Crystal	Space group	System	Functional	Remark	Result
trigonal Pt2BiTe3 (platinum bismuth telluride)	P-3m1	neutral Te-on-Bi antisite (Te_Bi), 36-atom cell, from the pure elements	r²SCAN+SOC	-	formation energy -0.11 eV
Pb3Sn2S4Se	I4mm	(100) surface, 8.3 Å film	hybrid DFT (HSE06)	doubtful: it includes the strain energy of another functional's geometry	E_surf 0.12 J/m^2
hexagonal V-Sn compound VSn2 (0001) surface	P6_422	4.9 Å film	hybrid DFT (HSE06)	-	computed VBM–CBM gap 0.00 eV
tetragonal Ta-Nb-V compound Ta4Nb3V	P4/mmm	-	v2-sregTM	-	D(E) averaged from about 0.4 eV below to about 0.4 eV above EF 1.431 states/eV per atom